Calculated properties

Formula & Symmetry & Functional & First (lowest) plasmon energy [eV] \\
\hline
NaAu4Ga2 & P21/c & r²SCAN & 10.11 \\